formula, system, theory, remark, electric quadrupole coupling constant C_Q of the O-17 nucleus [MHz], EFG asymmetry parameter η
InGaZnO4 in a low-density amorphous state at 5.53 g/cm³, "O atom (bonded to 1 In and 2 Ga; 3.98 Å from the defect) at an O vacancy (charge +2; the missing O was bonded to 2 In and 1 Ga; nearest metals In at 2.2 Å, Ga at 2.3 Å, In at 2.4 Å, In at 3.3 Å and Ga at 3.6 Å)", r²SCAN, such values missed their lab check; a learned potential made the glass, -4.61, 0.76